First-principles data

According to optB88-vdW//rev-vdW-DF2, the splitting of surface-bound HCOOH into surface-bound COOH and H on the ruthenium (0001) surface already carrying 1.3 cyclopentadienyl ligands per square nanometer (periodic surface cell of 1.59 square nanometres) (remark: the same calculation in rev-vdW-DF2 missed its lab check on clean surfaces' barriers; any barrier to entering the layer is left out) has a saddle-point energy with respect to the gaseous reactant of -0.50 eV. At the RPBE//rev-vdW-DF2 level, N$_2$H$_4$* dissociation to 2 NH$_2$* on the Rh(111) surface covered with 3.0 PF$_3$ per nm² (periodic surface cell of 1.01 square nanometres) (remark: any barrier to entering the layer is left out) shows a saddle-point energy with respect to the gaseous reactant of -0.24 eV.